crystal; symmetry; system; functional; result
InGa2P3; Cmc21; -; PET-OMAD-S (machine-learned potential); average volume per atom 21.8 Å³ per atom
rhombohedral InSbTe₃; R3m; sheet, 2-layer; LDA; cleaving energy 0.32 J/m²
rhombohedral In₇As₆Sb; R3m; -; HSEsol; theoretical gap between the highest occupied and lowest unoccupied levels 0.000 eV
B1 RbF(001) slab; -; t_film = 23.0 Å; GGA-PBE; ionization potential 5.68 eV